Calculations on NaFe4S4 [#8] with r²SCAN+rVV10 yield a net magnetic moment of 0.00 μB per atom.
Calculations on Ca2Ni [#164] with DFT-r2SCAN yield a net magnetic moment of 0.03 μB per atom.